DFT results

harmonic transition-state theory on rev-vdW-DF2 gives the reaction Mo(C2H5)Cp2Cl* → Mo(C2H4)Cp2Cl* + H* on Mo(110) (remark: this method missed its lab check on barriers; the barrier may be far too high, as the path may not begin at the reactant's lowest pose; only an estimate, as no saddle converged) a log10 of the forward rate constant in s⁻¹ at 200 °C of 9.5, a log10 of the forward rate constant in s⁻¹ at 300 °C of 10.1 and a log10 of the forward rate constant in s⁻¹ at 400 °C of 10.6.